an extra Sc atom in amorphous Si2N2O, charge +3, mean over cells' lowest sites by r2SCAN (remark: this method missed its lab check; a learned potential made the glass; the guest binds to a flaw of the glass in some cells) -> nearest-neighbor distance of Sc 1.93 Å
interstitial Sc in fluorinated silica glass (SiOF) containing 7% F, defect charge +3, energetically preferred site of each cell, arithmetic mean over cells by r2SCAN (remark: this method missed its lab check; the glass is a bond-switching model) -> nearest-neighbor distance of Sc 2.11 Å